{"formula": "IrCl3 adsorbed on Si-terminated IrSi(011) (axes b < a < c) with 19.1 Ir per nm² adsorbed beforehand", "case": "simulation cell of 1.57 nm² in the surface plane", "xc": "rev-vdW-DF2", "remark": "the surface itself rearranges; an adsorbed state may be short-lived; it may split as it lands", "shortest Ir_ads–Ir_surf distance [Å]": 2.59, "d_min(Cl–Ir), adsorbate Cl to surface Ir [Å]": 2.33, "longest Ir–Cl bond in the adsorbed species [Å]": 2.52}